HfSi5N8 in I-4
functional: PET-OMat-S+D3(BJ) (machine-learned potential)
formation enthalpy: -1.17 eV/atom

HfRuC in P-62m
functional: BLYP
remark: doubtful: it includes the strain energy of another functional's geometry
formation enthalpy: -0.28 eV/atom

Ag3Pd3Sn2 in Pmm2
functional: AM05
formation enthalpy: -0.25 eV/atom

V6PtPd in P4/mmm
functional: r2SCAN meta-GGA
remark: doubtful: it includes the strain energy of another functional's geometry
formation enthalpy: -0.19 eV/atom

YLuSi2O7 in C2
functional: DFT-LDA
remark: doubtful: it includes the strain energy of another functional's geometry
formation enthalpy: -3.66 eV/atom

AuAg2Sb3 in Fmm2
functional: DFT (PBEsol)
formation enthalpy: 0.13 eV/atom

HfMoCN in P3m1
functional: optB86b-vdW
remark: doubtful: it includes the strain energy of another functional's geometry
formation enthalpy: -0.59 eV/atom

YPt2CdP in P4/nmm
functional: PET-MAD-S 1.6 (machine-learned potential)
remark: doubtful: it relaxed to a cell whose proportions differ from the given one's by over 8%
formation enthalpy: -0.72 eV/atom

Mg2PCl in R3m
functional: PBE+D3(BJ)
formation enthalpy: -0.85 eV/atom

CaAg3 in I4/mmm
functional: r2SCAN meta-GGA
formation enthalpy: -0.16 eV/atom

GeBi2S2Te2 in Imm2
functional: PET-MAD-S 1.6 (machine-learned potential)
formation enthalpy: -0.17 eV/atom

NaMoO3 in Pm-3m
functional: DFT (PBEsol)
formation enthalpy: -2.13 eV/atom